Compound, Symmetry, System, Theory, Remark, Result
hexagonal Sb2Te, P-3m1, -, r²SCAN with spin–orbit coupling, "The undoped crystal's own electrons and holes change the coefficient by 10 μV/K or more up to 10¹⁹ per cm³ at 300 K, up to 10²⁰ at 600 K and up to 10²⁰ at 900 K, and the second set's often at heavier doping and lower temperature too. Those values, of which some even have their sign reversed, hang on the gap, and on giving electrons and holes the same relaxation time. r2SCAN can close a real gap", undoped Seebeck coefficient at 300 K 32 uV/K; undoped Seebeck coefficient at 600 K 5 uV/K; undoped Seebeck coefficient at 900 K -17 uV/K
rhombohedral cesium neodymium telluride CsNdTe2, "R-3m, #166", -, r²SCAN with spin–orbit coupling, -, undoped Seebeck coefficient at 600 K -95 uV/K
orthorhombic intermetallic YPtSn3, "Cmmm, #65", -, DFT-r2SCAN, -, main component V_zz of the EFG tensor at Pt 6.37 ×10²¹ V/m²; EFG asymmetry parameter η at the Pt site 0.99
Zn3BeO4, Pmn21, "Zn on Be's site, in the growth that favours it most", r²SCAN with HSE06 band edges, -, ΔE_f(q = +1) with the Fermi energy at the VBM 0.42 eV; ΔE_f(q = 0) with the Fermi energy at the VBM 0.27 eV
cubic intermetallic Rh2CrIn, "Fm-3m, #225", -, r²SCAN with spin–orbit coupling, -, magnetocrystalline anisotropy coefficient 0.45 MJ/m³; magnetocrystalline energy 0.17 meV per magnetic atom
rhombohedral ZnMnSeS, "R3m, #160", -, DFT-r2SCAN, -, per-axis rms displacement of Zn atoms from equilibrium at 0 K 0.049 angstrom; per-axis rms displacement of Mn atoms from equilibrium at 0 K 0.051 angstrom; per-axis rms displacement of Se atoms from equilibrium at 0 K 0.043 angstrom; per-axis rms displacement of S atoms from equilibrium at 0 K 0.053 angstrom
orthorhombic SiSeS, "Ima2, #46", -, r²SCAN+rVV10 and r²SCAN, -, hole polaron effective mass 2.2 m_e
Pm-3n Nb3Ge(100) on I41md NbP(001), -, -, r²SCAN+rVV10, the work of separation and contact potential missed their lab checks, work of separation (WoS) 2.90 J m⁻²; work function difference (film minus the substrate) -0.92 eV
orthorhombic silver tin iridium sulfide AgSnIrS3, "Cmcm, #63", Mössbauer signal from 193Ir nuclei, DFT-r2SCAN, -, Ir Mössbauer ΔE_Q -2.29 mm/s; main component V_zz of the EFG tensor at Ir -13.0 ×10²¹ V/m²; EFG asymmetry parameter η at the Ir site 0.95
trigonal intermetallic CaAu2ZnAl2, "P-3m1, #164", Mössbauer signal from 197Au nuclei, DFT-r2SCAN, -, Au Mössbauer ΔE_Q 1.26 mm/s; main component V_zz of the EFG tensor at Au 11.9 ×10²¹ V/m²; EFG asymmetry parameter η at the Au site 0.00
V2O5, C2/m, -, r²SCAN+rVV10 and r²SCAN, -, electron polaron effective mass 5.3 m_e; hole polaron effective mass 7.1 m_e
Pb2ZrTiO6(110) [I4mm] [perovskite (100)] contacted by Ho(10-10) [P6_3/mmc], -, -, r²SCAN+rVV10 with HSE06 band edges, this method failed a lab check: a barrier's change between two metals on one substrate; 4f levels left out, Schottky barrier to the conduction band 0.20 eV
AuZn, I41/amd, -, DFT-r2SCAN, -, main component V_zz of the EFG tensor at Au -11.5 ×10²¹ V/m²; EFG asymmetry parameter η at the Au site 0.00; magnitude of the Au quadrupole coupling constant 152 MHz; maximum gold nuclear quadrupole resonance (NQR) frequency 75.8 MHz
monoclinic sodium iridium oxide Na5IrO6, "C2/m, #12", -, DFT-r2SCAN, -, main component V_zz of the EFG tensor at Ir 6.31 ×10²¹ V/m²; EFG asymmetry parameter η at the Ir site 0.20; magnitude of the Ir quadrupole coupling constant 124 MHz; maximum iridium nuclear quadrupole resonance (NQR) frequency 62.6 MHz
2H-WSe2, P63/mmc, interstitial B, r²SCAN+rVV10 with HSE06 band edges, further charges may be stable, transition level ε(+1/0) measured from the VBM 0.58 eV; donor ionization energy (+1/0) 0.92 eV; acceptor ionization energy (0/-1) 0.81 eV; transition level ε(0/-1) measured down from the CBM 0.69 eV
a-Al0.9Ga0.1O1.5/4H-SiC stack, -, -, DFT-r2SCAN, a learned potential made the glass, mass density of the insulator 3.172 g cm⁻³; insulator ε_∞ 2.747
Ca2IrZn3Ga4, P-4m2, 193Ir Mössbauer spectrum, DFT-r2SCAN, -, Ir Mössbauer ΔE_Q -2.00 mm/s; main component V_zz of the EFG tensor at Ir -13.0 ×10²¹ V/m²; EFG asymmetry parameter η at the Ir site 0.00
hexagonal titanium copper gold nitride Ti4CuAuN2, "P-6m2, #187", Mössbauer signal from 197Au nuclei, DFT-r2SCAN, -, Au Mössbauer ΔE_Q -3.67 mm/s; main component V_zz of the EFG tensor at Au -34.6 ×10²¹ V/m²; EFG asymmetry parameter η at the Au site 0.00
W(100) contact to monolayer SnS, -, -, r²SCAN+rVV10, the sheet didn't stay whole, height of the monolayer above the substrate surface 1.751 angstrom
tetragonal intermetallic Sr2Ag3AuGa4, "P-4m2, #115", -, DFT-r2SCAN, -, main component V_zz of the EFG tensor at Au 5.92 ×10²¹ V/m²; EFG asymmetry parameter η at the Au site 0.00
TlAgTe, Pnma, Tl on Ag's site, DFT-HSE06, further charges may be stable, transition level ε(+2/0) measured from the VBM 0.25 eV; transition level ε(+2/0) measured down from the CBM 0.84 eV
rhombohedral lanthanum chromium oxide La6CrO12, "R-3, #148", positive charge carriers (holes), HSE06 with spin–orbit coupling, "The holes are so heavy that they may hop rather than move in bands, which the calculation assumes", thermopower at 900 K for a doping level of 1e+18 cm⁻³ 858 uV/K; thermopower at 900 K for a doping level of 1e+19 cm⁻³ 659 uV/K; thermopower at 900 K for a doping level of 1e+20 cm⁻³ 461 uV/K; thermopower at 900 K for a doping level of 1e+21 cm⁻³ 262 uV/K
ScFeRu4Ga2, P4/mmm, -, r²SCAN with spin–orbit coupling, -, magnetocrystalline anisotropy coefficient 0.67 MJ/m³; magnetocrystalline energy 0.47 meV per magnetic atom
Pb2ZrTiO6, R3m, interstitial W, r²SCAN with HSE06 band edges, further charges may be stable, transition level ε(+6/+4) measured from the VBM 2.27 eV; transition level ε(+6/+4) measured down from the CBM 1.62 eV; transition level ε(+4/+3) measured from the VBM 2.48 eV; transition level ε(+4/+3) measured down from the CBM 1.40 eV; transition level ε(+3/+2) measured from the VBM 2.75 eV; transition level ε(+3/+2) measured down from the CBM 1.13 eV
cubic intermetallic Ti6Rh7Ga16, "Fm-3m, #225", -, DFT-r2SCAN, -, lowest-energy plasmon 17.10 eV
trigonal W3MoSe4S4, "P3m1, #156", CB electrons, r²SCAN with spin–orbit coupling, "The undoped crystal's own electrons and holes change the coefficient by 10 μV/K or more up to 10¹⁸ per cm³ at 900 K, and the second set's often at heavier doping and lower temperature too. Those values hang on the gap, and on giving electrons and holes the same relaxation time. r2SCAN usually makes a gap too narrow. HSE06 gives these bands a gap of 0.95 eV", peak relaxation-time-normalized power factor at 300 K 8.6 ×10¹⁰ W/(m K² s); peak relaxation-time-normalized power factor at 600 K 24 ×10¹⁰ W/(m K² s); peak relaxation-time-normalized power factor at 900 K 43 ×10¹⁰ W/(m K² s)
ZnGeN2(100) [Pna2_1]/6H SiC(0001)B junction, -, -, r²SCAN+rVV10, -, work of separation (WoS) 2.77 J m⁻²; minimum interfacial distance 1.64 angstrom; interface dipole Δ 1.02 eV
orthorhombic PbOs2O2Cl6, "Immm, #71", -, r²SCAN+rVV10, -, main component V_zz of the EFG tensor at Os -28.2 ×10²¹ V/m²; EFG asymmetry parameter η at the Os site 0.12; magnitude of the Os quadrupole coupling constant 587 MHz; maximum osmium nuclear quadrupole resonance (NQR) frequency 294 MHz
galena (PbS), "Fm-3m, #225", Gd on the Pb site (GdPb), r²SCAN+rVV10 with HSE06 band edges, further charges may be stable; 4f levels left out, transition level ε(+1/0) measured from the VBM 0.80 eV; donor ionization energy (+1/0) 0.00 eV
triclinic hafnium zirconium oxide Hf7ZrO16, "P1, #1", "Zr-on-Hf antisite defect (ZrHf), site 1a at 0.02 0.02 0.5, in the growth that favours it most", r²SCAN with HSE06 band edges, further charges may be stable, ΔE_f(q = 0) with the Fermi energy at the VBM -0.01 eV
tetragonal intermetallic CaPtAuIn2, "P4/nmm, #129", Mössbauer signal from 197Au nuclei, DFT-r2SCAN, -, Au Mössbauer ΔE_Q 0.20 mm/s; main component V_zz of the EFG tensor at Au 1.87 ×10²¹ V/m²; EFG asymmetry parameter η at the Au site 0.00
orthorhombic intermetallic NiPtCuSn, "Pmmm, #47", -, DFT-r2SCAN, -, main component V_zz of the EFG tensor at Pt -14.5 ×10²¹ V/m²; EFG asymmetry parameter η at the Pt site 0.62